[GGA-PBEsol] BGe₂Nb in R3m: average DOS within approximately ±0.2 eV of the Fermi level = 0.326 states/eV per atom, Fermi velocity averaged over the Fermi surface = 6.590 10⁵ m/s
[GGA-PBEsol] Mo₂S₃Se, nanosheet: computed energy gap = 1.77 eV
[PBE+D3(BJ)] MoS₈TaW₂ in Pmm2: density = 7.063 g/cm^3, nearest-neighbor distance averaged over all atoms = 2.412 Å, unit-cell parameter a = 3.192 Å, b-axis lattice constant = 11.99 Å, length of lattice vector c = 5.534 Å, average Ta-site bond length (6 nearest neighbors) = 2.440 Å
[GGA-PBEsol] Cs2Pd2PtS4 in Fmmm: average electron effective mass = 1.36 m_0